Calculated properties

InGaNAs (space group R3m, No. 160)
functional: r²SCAN
electronic DOS in a window of about ±0.2 eV centered on the Fermi energy: 0.223 states/eV per atom

PtAu, slab cut parallel to the (110) plane, slab thickness ca. 12 Å, Miller indices {100} referred to the underlying cubic lattice
functional: GGA-PBE
electronic DOS in a window of about ±0.2 eV centered on the Fermi energy: 0.922 states/eV per atom

Ti2HfCN2 (space group I4/mmm), (110) surface, 4.4 Å film
functional: GGA-PBEsol
electronic DOS in a window of about ±0.2 eV centered on the Fermi energy: 0.467 states/eV per atom

Si2CGe (space group R3m), (11-20) surface, 7.0 Å film
functional: PW91
electronic DOS in a window of about ±0.2 eV centered on the Fermi energy: 0.215 states/eV per atom

TiVO4 (space group P-421m), (100) surface, 4.6 Å film
functional: GGA-PBEsol
electronic DOS in a window of about ±0.2 eV centered on the Fermi energy: 0.377 states/eV per atom
spin polarization near the Fermi level: 92.99 %
largest atomic spin magnetic moment: 0.636 Bohr magnetons

ThSb2, (100) film, about 9 Å thick
functional: r²SCAN
electronic DOS in a window of about ±0.2 eV centered on the Fermi energy: 0.618 states/eV per atom

PdAuSn8 (space group C222)
functional: GGA-PBEsol
remark: doubtful
electronic DOS in a window of about ±0.2 eV centered on the Fermi energy: 0.422 states/eV per atom

L10 PdPt (101), film 11.2 angstroms in thickness
functional: LDA
electronic DOS in a window of about ±0.2 eV centered on the Fermi energy: 1.954 states/eV per atom

dhcp Pd (0001), film 11.3 angstroms in thickness
functional: r2SCAN+rVV10
electronic DOS in a window of about ±0.2 eV centered on the Fermi energy: 2.056 states/eV per atom

Sn₃GeSi₂ (space group Imm2, No. 44)
functional: GGA-PBE
remark: doubtful
electronic DOS in a window of about ±0.2 eV centered on the Fermi energy: 0.066 states/eV per atom

HfZrNbN₃ (112̄0) (space group P3m1, No. 156), film 4.8 angstroms in thickness
functional: r²SCAN
electronic DOS in a window of about ±0.2 eV centered on the Fermi energy: 0.454 states/eV per atom

KFe₂As₂ (101) (space group I4/mmm, No. 139), film 3.6 angstroms in thickness
functional: r²SCAN
electronic DOS in a window of about ±0.2 eV centered on the Fermi energy: 0.519 states/eV per atom
spin polarization near the Fermi level: -68.78 %